DFT results

ordered Si0.25Ge0.75O2 (Immm) / PBE (remark: doubtful: it includes the strain energy of another functional's geometry) / E_mix (ref. SiO2 and GeO2, both P42/mnm): 18.72 meV/atom
(110)-oriented half-Heusler ScNiSb surface, 19.2 Å thick layer / PBE0 / ionization energy: 4.3 eV
LaPrZn6Si4 (P6/mmm) / PET-OMat-S (machine-learned potential) (remark: doubtful: the cell and its end members may not have kept one structure) / E_mix (ref. LaZn3Si2 and PrZn3Si2, both P6/mmm): 0.647 meV/atom
Ta3AlC2 MAX phase, Ta-site W (6-fold site), x_W = 16.7% / PBEsol / mean density of states in a window of roughly ±0.4 eV centred on EF: 0.309 states/eV per atom
Hf3NbC4 (R-3m), (11-20) surface, 4.9 Å film / PET-OMat-S (machine-learned potential) / specific surface energy: 3.4 J/m^2
WO2 (tungsten dioxide) (P2_1/c) / PBEsol / calculated density: 12.04 g/cc / nearest-neighbor distance averaged over all atoms: 2.028 Å / a-axis lattice constant: 4.796 Å / unit cell dimension b: 4.510 Å / unit cell dimension c: 5.717 Å / β (conventional cell): 105.6 degrees; vs lab value: density = 10.82 g/cm³ (monoclinic, X-ray density), a = 4.86, c = 2.77 Å (distorted rutile, rutile-type subcell of distorted form, on the paper's own axes)
ReFe3, slab cut parallel to the (0001) plane, ~10 Å thick ({0001} of the parent hexagonal lattice), outermost Fe replaced by Ir / PBEsol (remark: doubtful) / mean density of states in a window of roughly ±0.2 eV centred on EF: 0.873 states/eV per atom
orthorhombic molybdenum trioxide, ultrathin sheet, thickness 1 layer / GLLB-SC / directional harmonic mean hole mass ⟨1/mh*⟩⁻¹: 1.355 m_0